| formula | symmetry | system | theory | remark | result |
|---|---|---|---|---|---|
| AuMe3(PMe3) adsorbed on α-cristobalite SiO2(101) with 4.9 single silanols per nm² | - | coverage 0.61 per nm², intact | HSE06-D3//r²SCAN+rVV10 | the same calculation in r2SCAN+rVV10 missed its lab check | E<sub>slab</sub>+ads − E<sub>slab</sub> − E<sub>ads</sub>,free -1.08 eV |
| amorphous In-Ga-Zn oxide (In:Ga:Zn = 1:1:2) | - | O atom (neighbours Zn at 1.98 Å (which has 4 O), In at 2.12 Å (4 O), In at 2.12 Å (6 O), In at 2.35 Å (5 O); 3.92 Å from the defect) at interstitial H (charge -1; as H on metal; nearest metals In at 1.8 Å, In at 1.9 Å, Zn at 2.2 Å, Zn at 2.9 Å and Zn at 3.2 Å) | LAK ΔSCF on r²SCAN geometries | not checked against measurements; a learned potential made the glass; usually not the lowest form at this charge; includes a lasting rearrangement of the glass; without the cell's charged background, about 0.2 eV higher per unit of positive charge | O 1s XPS binding energy shift vs. the mean over O atoms in the defect-free film -0.17 eV |
| surface reaction Rh(C<sub>2</sub>H<sub>4</sub>)<sub>2</sub>_ads → Rh(C<sub>2</sub>H<sub>4</sub>)_ads + C<sub>2</sub>H<sub>4</sub>_ads over Rh(211) | - | - | RPBE//rev-vdW-DF2 | a pose with a barely broken bond is lower; the barrier may be too low, as DFT didn't follow the whole path; an earlier saddle may be higher | activation energy from the adsorbed reactant 0.56 eV |
| SiF<sub>3</sub>CH<sub>3</sub>* → CH<sub>3</sub>* + SiF<sub>3</sub>* on Si-terminated PtSi(011) (b < a < c) | - | - | optB88-vdW//rev-vdW-DF2 | the same calculation in rev-vdW-DF2 missed its lab check | activation energy from the adsorbed reactant 1.75 eV; saddle-point energy with respect to the gaseous reactant 1.36 eV |
| wurtzite zinc oxide | P6<sub>3</sub>mc, no. 186 | Nb replacing Zn, charge +3, no free-carrier scattering, 1e20 defects/cm³, averaged over directions | r²SCAN + T-matrix and Boltzmann transport | this method missed its lab check on dopants that give free carriers; the defect's scattering is probably a little low; the change in the bonds probably reaches beyond the atoms calculated | κ<sub>L</sub> (300 K, defect IFC perturbation only) 23.9 W/(m K) |
| TaF5 adsorbed on Si0.5Ge0.5(100)-(2×1), with one H on each dimer atom | - | coverage 0.82 per nm², intact | r²SCAN+rVV10 | one random arrangement of the alloy | adsorption-induced deformation energy of the surface 0.09 eV; E(adsorbate in adsorbed geometry) − E(relaxed free adsorbate) 0.25 eV; adsorbate-surface interaction energy E<sub>int</sub> at the adsorbed geometry -0.97 eV; non-local van der Waals contribution to the adsorption energy -0.29 eV; adsorption-induced change in zero-point energy 0.01 eV; highest-frequency harmonic mode of the adsorbate 700 cm-1 |
| β-Si<sub>3</sub>N<sub>4</sub>(0001) (6.0 NH<sub>2</sub>/nm², 6.0 NH/nm²) | - | surface N atom (bonded to 2 H and Si, and to Hf of the adsorbate; 0.1 Å above the adsorbate-free surface's top heavy atom; one of 3 alike) beside the adsorbed product of the step N-HfCl2(NH2)* + NH3 → N-HfCl(NH2)2* + HCl (earlier: HfCl4 binds at N-H and loses Cl as HCl, then NH3 replaces the grafted group's Cl with NH2, releasing HCl), coverage 0.67 per nm² | r²SCAN+rVV10 | the product may have lower forms | internuclear distance of the nitrogen-hydrogen bond 1.01 Å; internuclear distance of the nitrogen-silicon bond 1.73 Å; interatomic distance of the N-Hf bond (substrate to adsorbate) 2.55 Å |
| surface reaction AlH(CH<sub>3</sub>)<sub>2</sub>* + TiBr<sub>4</sub>* → AlH(CH<sub>3</sub>)<sub>2</sub>Br* + TiBr<sub>3</sub>* on the Al-terminated γ-TiAl(110) surface | - | - | rev-vdW-DF2 | this method puts whole depositions too far uphill; a bond is so stretched that an adsorbate may be little more than its pieces | ΔE<sub>rxn</sub> (species adsorbed separately) 0.22 eV |
| reaction Ru(dmpd)* → Ru(CH3C(CH)CHC(CH2)CH3)* + H* on Ru(0001) | - | dmpd: 2,4-dimethylpentadienyl | harmonic transition-state theory on optB88-vdW//rev-vdW-DF2 | the same calculation in rev-vdW-DF2 missed its lab check on barriers | log10(k<sub>f</sub>/s⁻¹) at 200 °C 9.3; log10(k<sub>f</sub>/s⁻¹) at 300 °C 10.0; log10(k<sub>f</sub>/s⁻¹) at 400 °C 10.5; lg(k<sub>rev</sub>/s⁻¹) at 300 °C, site-normalised, unit coverages 6.3 |
| sodium- and aluminum-codoped wurtzite ZnO, with 4.17% and 4.17% of cation sites occupied, respectively | - | stress-free, one quasi-random Zn44Na2Al2O48 cell | r²SCAN+rVV10 | - | effective coordination number of Zn 4.0; mean Zn bond length 1.966 Å; effective coordination number of Na 4.0; mean Na bond length 2.185 Å; effective coordination number of Al 4.0; mean Al bond length 1.787 Å |
| electron-induced heterolytic cleavage SiHCl<sub>2</sub> → SiCl<sub>2</sub>⁺ + H⁻ in the gas phase | - | - | ωB97M-V//ωB97X-D3(BJ) | not checked against measurements | thermodynamic energy threshold E<sub>thr</sub> at 0 K 10.71 eV |
| Zr(NEtMe)4 adsorbed on bare Cu(111) | - | coverage 0.67 per nm², intact | r²SCAN+rVV10 | - | minimum Zr-Cu distance between adsorbate Zr and surface Cu 3.08 Å; minimum N-Cu distance between adsorbate N and surface Cu 2.17 Å; maximum adsorption-induced Zr–N bond length change 0.107 Å; maximum adsorption-induced C–N bond length change 0.024 Å; maximum adsorption-induced C–H bond length change -0.011 Å |
| GeCl<sub>2</sub>(OSiH<sub>3</sub>) + Cl⁺ + 2e⁻ channel in the electron ionization of gas-phase GeCl<sub>3</sub>(OSiH<sub>3</sub>) | - | - | r²SCAN-D4//ωB97X-D3(BJ) | not checked against measurements | thermodynamic energy threshold E<sub>thr</sub> at 0 K 16.82 eV |
| the reaction Mo(PF3)6* → Mo(PF3)5* + PF3* on Si-terminated Mo3Si(110) | - | - | harmonic transition-state theory on RPBE//rev-vdW-DF2 | - | log₁₀ of the surface reaction probability per collision from the gas phase at 300 °C -21.9 |
| wurtzite AlN | P63mc | C on Al's site, charge 0, spin 1/2, about Cs symmetry, nucleus: N with 1 C at 1.49 Å and 3 Al at 1.94 to 2.00 Å, 1.49 Å from the atom with the most spin, mean of 2 alike | hybrid DFT (HSE06) | - | ¹⁴N principal hyperfine coupling constant (smallest in magnitude) 3.00 MHz; ¹⁴N principal hyperfine coupling constant (middle by magnitude) -4.99 MHz; ¹⁴N hyperfine A-tensor eigenvalue with the largest absolute value -5.91 MHz; core-polarization contribution to the ¹⁴N isotropic hyperfine coupling constant -1.12 MHz |
| gas-phase dissociative electron attachment e⁻ + TaF4(OiPr) → TaF3(OiPr)⁻ + F | - | - | B2GP-PLYP-D3(BJ)//ωB97X-D3(BJ) | not checked against measurements | thermodynamic energy threshold E<sub>thr</sub> at 0 K 4.69 eV |
| free-standing (101) slab of tetragonal (P42/nmc) Hf<sub>0.5</sub>Zr<sub>0.5</sub>O<sub>2</sub> with 3 cation layers | - | indexed on a 3.6 × 3.6 × 5.2 Å cell, Hf and Zr in alternate planes, bare | HSE06 on r²SCAN+rVV10 geometries | not checked against measurements; it may have no barrier to the lower form; only metastable; the k-mesh can miss a band edge | ionization energy (IE) on the side with the higher vacuum energy 7.85 eV; IP (surface with the lower vacuum level) 7.82 eV; electron affinity of the surface with the higher vacuum level 2.30 eV; χ (surface with lower E<sub>vac</sub>) 2.28 eV; calculated VBM–CBM gap (counting any surface states) 5.54 eV |
| Al in place of Hf paired with a vacancy of O at the 180° domain wall on (010) in polar orthorhombic (Pca21) HfO2 | - | with the tetragonal pattern reversed and the polar layers in register, which is locally Pbca, charge +1, defect at (0, 0, 0) and (-0.25, -0.25, 0.25) of the non-polar parent's cell, 3-fold O site, one defect per 53 Å² of wall, wall moving with oxygen crossing the cation plane | r²SCAN+rVV10 | not checked against measurements; the wall slides freely from some places; a lower path may be missing; uncorrected for its images' field, which can attract the wall | E<sub>a</sub> for domain-wall motion past the defect (overall, easy direction) 1.037 eV; highest overall energy barrier for domain-wall motion past the defect in the harder direction 1.069 eV |
| amorphous InZnO_x (In/Zn = 5/1) | - | In atom (bonded to 5 O; 2.03 Å from the defect) at an O vacancy (charge 0; the missing O was bonded to 4 In; nearest metals In at 2.0 Å, In at 2.1 Å, In at 2.3 Å, In at 2.4 Å and In at 3.5 Å) | DFT (r2SCAN) | not checked against measurements; a learned potential made the glass; it may ionize in a larger cell; with the core hole its sign may differ | initial-state In 1s binding energy relative to the average for indium in the defect-free film 0.33 eV; change in the atom's initial-state In 1s binding energy on introducing the defect 0.27 eV |
| gaseous Ti(NMe2)(OH)2 | - | name: (dimethylamido)dihydroxotitanium | ωB97M-V without VV10//ωB97X-D3(BJ) | - | μ<sub>tot</sub> 0.89 D |
| dissociative electron ionisation of an isolated PS<sub>2</sub> molecule into PS⁺, atomic sulfur and 2 outgoing electrons | - | - | r²SCAN-D4//ωB97X-D3(BJ) | not checked against measurements | thermodynamic energy threshold E<sub>thr</sub> at 0 K 11.63 eV |
| Al(111) (clean surface) | - | Cl atom (bonded to Al of the surface) of the adsorbed product of the step MoCl4* → MoCl3* + Cl* (earlier: MoCl5 dissociates at its bond to Cl), coverage 0.91 per nm² | r²SCAN ΔSCF on r²SCAN+rVV10 geometries | its lab check passed, but had no case like this; the product may have lower forms | Cl 2p3/2 BE (vs. E<sub>F</sub>, one-point calibration to experiment) 198.51 eV |
| RuAl | Pm-3m | in shear on (110) along [001], other stresses relaxed | DFT (r2SCAN) | run without spin, though a magnetic state lies lower at the highest stress | change in volume when sheared to 1.4% strain 0.0 %; change in volume when sheared to 3.5% strain 0.1 %; change in volume when sheared to 7% strain 0.3 %; change in volume when sheared to 10.5% strain 0.7 %; change in volume when sheared to 14% strain 1.2 %; change in volume when sheared to 17.5% strain 1.9 % |
| MoONCl<sub>2</sub> on Mo/N-terminated β-Mo<sub>2</sub>N(001) | - | - | rev-vdW-DF2 | this method missed its lab check | formation energy relative to Mo(s), HCl(g), NH<sub>3</sub>(g), H<sub>2</sub>O(g) and H<sub>2</sub>(g) -4.62 eV |